First-principles data

formula, space group, method, formation energy [eV per atom], measured
distorted-rutile NbO2, I4_1/a, vdW-DF3-opt2, -2.75, "formation enthalpy -796.2 kJ/mol, or -2.751 eV/atom (298 K)"